DFT results

rSCAN run on ordered Hf0.5Zr0.5SiO4 in P1 finished: theoretical minimum direct band gap = 5.338 eV
DFT (LDA) run on Cs2Co3N2S in P6/mmm finished: mean atomic volume = 24.2 Å3/atom
PBE+D3(BJ) run on WMo3S8 in Imm2, +1.5% uniaxial strain along [100], other dimensions held finished: hole effective mass mh* harmonically averaged over directions = 0.668 m_e, E_strained − E_unstrained = 2.575 meV atom⁻¹, uniaxial stress σ (positive in tension) = 3.353 GPa
DFT (LDA) run on ordered MoS1.5Se0.5 in P-6m2, P-6m2 ordered phase, 15% dissimilar pairs (remark: doubtful: it includes the strain energy of another functional's geometry) finished: formation energy = -1.06 eV atom⁻¹